{"compound": "monoclinic Ge5Si", "space_group": "Cm", "system": "+1% biaxial strain in the (001) plane", "method": "DFT (PBEsol)", "unit-cell parameter a [Å]": 6.889, "lattice parameter b [Å]": 12.09, "lattice constant c [Å]": 4.036}
{"compound": "trigonal AlGaNP", "space_group": "P3m1", "method": "PET-OMat-S (machine-learned potential)", "remark": "without LO-TO splitting", "top zone-centre optical mode [cm^-1]": 672}
{"compound": "orthorhombic ZrB2 (zirconium boride)", "space_group": "Cmmm", "method": "DFT-LDA", "D(E) averaged from about 0.4 eV below to about 0.4 eV above EF [states/eV per atom]": 0.099}
{"compound": "tetragonal Fe2Mn (001) surface", "space_group": "I4/mmm", "system": "10.6 Å thick film", "method": "r2SCAN meta-GGA", "D(E) averaged from about 0.2 eV below to about 0.2 eV above EF [states/eV per atom]": 0.842, "near-EF spin polarization [%]": -19.70, "maximum local spin moment [μB]": 2.931}
{"compound": "NbS2Te2W", "system": "2D slab", "method": "DFT (PBEsol)", "⟨dNN⟩ [Å]": 2.514, "geometric thickness (center to center of the outermost atoms) [Å]": 3.972, "unit-cell parameter a [Å]": 3.311, "lattice parameter b [Å]": 5.821, "average bond length from S to its 3 closest atoms [Å]": 2.410, "average bond length from Te to its 3 closest atoms [Å]": 2.769}
{"compound": "rhombohedral CdSeTeZn", "space_group": "R3m", "method": "Stillinger-Weber (force field)", "atomic volume [Å³ per atom]": 27.8}
{"compound": "hexagonal CN2TiW2 (11-20) surface", "space_group": "P-6m2", "system": "8.6 Å thick film", "method": "DFT (PBE)", "work function [eV]": 4.41}
{"compound": "Li4NF", "space_group": "I41/a", "system": "(001) surface, 7.4 Å film", "method": "LAK", "conduction band minimum below the vacuum level [eV]": 1.67}
{"compound": "hexagonal trisodium antimonide (0001) surface", "space_group": "P63/mmc", "system": "18.9 Å thick film", "method": "DFT-LDA", "remark": "doubtful: it includes the strain energy of another functional's geometry", "surface formation energy [J m⁻²]": 0.32}
{"compound": "orthorhombic MgO2Zn (010) surface", "space_group": "Cmmm", "system": "11.6 Å thick film", "method": "MACE-MPA-0 (machine-learned potential)", "surface formation energy [J m⁻²]": 2.91}
{"compound": "tetragonal AlGaN3Sc (110) surface", "space_group": "I4mm", "system": "4.3 Å thick film", "method": "DFT (PBE)", "conduction band minimum below the vacuum level [eV]": 2.80}
{"compound": "InGaAs2", "space_group": "P3m1", "system": "neutral In-on-Ga antisite, 36-atom cell, from the pure elements", "method": "r2SCAN meta-GGA", "remark": "doubtful: it includes the strain energy of another functional's geometry", "formation energy [eV]": 0.04}
{"compound": "rhombohedral InAs (indium monoarsenide)", "space_group": "R-3m", "system": "Fe incorporated on the In sublattice, biaxial ε∥ = +0.8% on (111), doping level 1/16", "method": "LAK", "remark": "doubtful: the k-mesh, or the interpolation on it, may be too coarse", "D(E) averaged from about 0.4 eV below to about 0.4 eV above EF [states/eV per atom]": 0.478}
{"compound": "hexagonal N6Nb3TaV2 (10-10) surface", "space_group": "P-62m", "system": "4.3 Å thick film", "method": "PET-OMAD-S (machine-learned potential)", "surface formation energy [J m⁻²]": 2.75}
{"compound": "AgCuIn2S4", "space_group": "I-4", "method": "DFT (PBEsol)", "remark": "doubtful: the gap is so narrow that the bands may be crossed or inverted", "calculated smallest valence-to-conduction band gap at the same k-point [eV]": 0.050}
{"compound": "cubic CdPbPt (110) surface", "space_group": "F-43m", "system": "4.6 Å thick film", "method": "DFT (PBEsol)", "D(E) averaged from about 0.2 eV below to about 0.2 eV above EF [states/eV per atom]": 0.839}
{"compound": "CsCl-type CuY (110) surface", "system": "4.8 Å thick film", "method": "DFT (PBEsol)", "⟨dNN⟩ [Å]": 2.721, "vertical distance between the film's topmost and bottommost nuclei [Å]": 2.565, "minimum distance between any two atoms [Å]": 2.721}
{"compound": "Ti6InSn", "space_group": "P-6m2", "method": "DFT (PBE)", "D(E) averaged from about 0.4 eV below to about 0.4 eV above EF [states/eV per atom]": 1.171}
{"compound": "Cd3Hg3S3TeSe2", "space_group": "P31m", "method": "PBE+D3(BJ)", "remark": "doubtful: it includes the strain energy of another functional's geometry", "ΔEf [eV/atom]": -0.37}
{"compound": "cubic GeSb (germanium antimonide)", "space_group": "Fm-3m", "system": "(001) face, 14.3 Å thick film", "method": "DFT (PBEsol)", "work function [eV]": 4.33}
{"compound": "MgCuAl2", "space_group": "Cmcm", "system": "Li substituting for Cu, 12.5% Li", "method": "DFT (PBEsol)", "D(E) averaged from about 0.4 eV below to about 0.4 eV above EF [states/eV per atom]": 0.277}
{"compound": "tetragonal AsBeLi (100) surface", "space_group": "P4/nmm", "system": "11.3 Å thick film", "method": "DFT (PBE)", "⟨dNN⟩ [Å]": 2.387, "vertical distance between the film's topmost and bottommost nuclei [Å]": 9.521, "minimum distance between any two atoms [Å]": 2.193}
{"compound": "orthorhombic Mo2NbS8W", "space_group": "Pmm2", "system": "neutral S vacancy (site 4 of 4), vs. pure elements, 24 atoms/cell", "method": "rev-vdW-DF2", "remark": "doubtful: it includes the strain energy of another functional's geometry", "formation energy [eV]": 3.11}
{"compound": "tetragonal CoFe2Ni (110) surface", "space_group": "P4/mmm", "system": "4.1 Å thick film", "method": "DFT (PBE)", "⟨dNN⟩ [Å]": 2.375, "vertical distance between the film's topmost and bottommost nuclei [Å]": 2.195, "minimum distance between any two atoms [Å]": 2.366}